Calculated properties

Within PBE+D3(BJ), a sheet of 3R-WS2 (space group R3m) (1 layer) is found to have a formation energy of -0.86 eV/atom.
Within HSE06@PBE, the (11-20) surface of trigonal GeSi2 (space group P3m1) (hydrogen-terminated film, 7.8 Å thick) is found to have an ionization potential of 5.03 eV.